lead tin sulfide PbSnS₃ [Cmcm, orthorhombic]
functional: HSE06
effective mass of electrons: 0.54 m0

C₂H₄N₄ [P2₁/c, monoclinic]
functional: HSE06+D3(BJ)
effective mass of electrons: 0.94 m0